Formula & Symmetry & Case & Theory & Remark & Result \\
\hline
AlN & - & O migration by the interstitial mechanism, wurtzite, charge 0 & r²SCAN & this method missed its lab check & migration energy E$_m$ for 3D transport 1.76 eV \\
InGaBr4 & P2/c & (010) surface, ending in 2 Br over In & r2SCAN+rVV10 & - & E$_{surf}$ 0.16 J/m2 \\
cubic antiperovskite Ca$_3$SnO & - & H interstitial & DD-RSH-CAM & - & (+1/0) defect level above the top of the valence band 0.19 eV; (+1/0) defect level below the bottom of the conduction band 0.00 eV \\
ZnSe & - & N migration by the interstitial mechanism, zinc-blende, charge +1, unpaired electrons: 2 & RPA+ on r2SCAN's orbitals & If the spin changes on the way, to 0 unpaired electrons, the barrier in r2SCAN could be as low as 0.99 eV; If the spin changes on the way, to 0 unpaired electrons, the barrier in HSE06 could be as low as 1.06 eV; In r2SCAN, in the smaller cell, this record's own spin lies at only 0.99 eV at the highest saddle of the path with 0 unpaired electrons; this method missed its lab check & migration energy E$_m$ for 3D transport 1.36 eV \\
NbRuRhCu & Pmmm, no. 47 & - & r²SCAN & - & E$_{form}$ -0.26 eV/atom \\
Ba$_2$Rh$_3$IrGe$_4$ & P-4m2, no. 115 & (001) surface plane, top layer a half layer of Ba, then Ge and RhIr & r²SCAN & - & work function Φ 1.42 eV \\
GaAs (gallium arsenide) & - & Cu incorporated on the Ga sublattice neighboring C incorporated on the As sublattice & HSE06 & - & magnetic moment (q = -2) 1 μ_B; magnetic moment (q = -3) 0 μ_B \\
cubic strontium germanate & - & vacancy on the O sublattice, under the most favorable growth conditions for the defect & r2SCAN with HSE06 band edges & further charges may be stable; The perfect crystal gains by a distortion that a defect or a carrier set off in another calculation, so it is probably unstable at 0 K, and these numbers are for the undistorted form & formation energy at the VBM for charge state +2 -3.36 eV; formation energy at the VBM for charge state +1 -1.38 eV; formation energy at the VBM for charge state 0 0.63 eV \\